{"formula": "hcp Fe", "case": "substitutional molybdenum dopant, 1 in 36", "xc": "DFT (PBEsol)", "remark": "doubtful: it relaxed to a cell whose proportions differ from the given one's by over 8%", "electronic density of states near the Fermi level (within about 0.4 eV) [states/eV per atom]": 1.244, "M_tot per cell [μ_B]": 0.073, "largest local spin magnetic moment μ_spin [μ_B]": 0.844}
{"formula": "ordered In₀.₃₇₅Al₀.₆₂₅P₀.₇₅Sb₀.₂₅", "sg": "Cm", "case": "neutral aluminum vacancy (site 5 of 5), 48-atom cell", "xc": "r2SCAN meta-GGA", "electronic density of states near the Fermi level (within about 0.4 eV) [states/eV per atom]": 0.187}
{"formula": "Zn₄Cu₃Ag", "sg": "P4/mmm", "case": "gold incorporated on the copper sublattice (site 3 of 3), 1 in 12", "xc": "HSE06 hybrid DFT", "electronic density of states near the Fermi level (within about 0.4 eV) [states/eV per atom]": 0.208}
{"formula": "Np₃Se₄", "sg": "I4̄3d", "xc": "MS-B86bl", "electronic density of states near the Fermi level (within about 0.4 eV) [states/eV per atom]": 2.297, "spin polarization around the Fermi energy [%]": 99.21, "largest local spin magnetic moment μ_spin [μ_B]": 4.096}
{"formula": "BiYLaTe", "sg": "R3m", "case": "neutral bismuth-on-yttrium antisite defect, 52-atom cell", "xc": "HSE12s", "electronic density of states near the Fermi level (within about 0.4 eV) [states/eV per atom]": 0.364}
{"formula": "Al₈Fe₄La", "sg": "I4/mmm", "case": "neutral oxygen interstitial defect, 26-atom cell", "xc": "r2SCAN meta-GGA", "electronic density of states near the Fermi level (within about 0.4 eV) [states/eV per atom]": 0.459, "spin polarization around the Fermi energy [%]": -37.20, "M_tot per cell [μ_B]": 15.15, "largest local spin magnetic moment μ_spin [μ_B]": 2.336}
{"formula": "PdSi₂P₃", "sg": "Imm2", "case": "carbon incorporated on the phosphorus sublattice (next to 2 Pd and 2 Si), 1 in 15", "xc": "r2SCAN meta-GGA", "remark": "doubtful: the average over energy may be far from the value at the Fermi level itself, and can even change the other way", "electronic density of states near the Fermi level (within about 0.4 eV) [states/eV per atom]": 0.187}
{"formula": "La6GeBi2Te3", "sg": "C2/m", "case": "neutral La interstitial, 36-atom cell", "xc": "DFT (PBEsol)", "electronic density of states near the Fermi level (within about 0.4 eV) [states/eV per atom]": 0.489}
{"formula": "Pd₂Ge", "sg": "I4/mmm", "case": "bismuth incorporated on the germanium sublattice, 1 in 8", "xc": "r²SCAN+SOC", "electronic density of states near the Fermi level (within about 0.4 eV) [states/eV per atom]": 0.370}
{"formula": "Mg14YSn", "sg": "P-6m2", "case": "neutral Mg vacancy (next to 10 Mg and 2 Sn), 32-atom cell", "xc": "r2SCAN meta-GGA", "electronic density of states near the Fermi level (within about 0.4 eV) [states/eV per atom]": 0.489}
{"formula": "Pd3Cu2In", "sg": "C2/m", "case": "Cd substituting for In, 1 in 6", "xc": "HSE06 hybrid DFT", "electronic density of states near the Fermi level (within about 0.4 eV) [states/eV per atom]": 0.219}
{"formula": "PdScGe", "sg": "P31m", "case": "lead incorporated on the germanium sublattice (next to 6 Pd and 3 Sc), 1 in 9", "xc": "OFR2", "electronic density of states near the Fermi level (within about 0.4 eV) [states/eV per atom]": 0.530}